DFT results

Compound, Space group, System, Method, Remark, V/N [Å³ per atom]
Sn3Si5C4Ge4, P3m1, at 5 GPa, PBEsol, -, 16.7
MoSe4Ta, P-6m2, -, PBE+D3(BJ), -, 20.5
Ba2SrTi3O9, Pm, -0.8% biaxial strain in the (001) plane, rigid-ion Morse (force field), doubtful, 12.5
Al4DyMn, Pmma, -, PBE, -, 17.7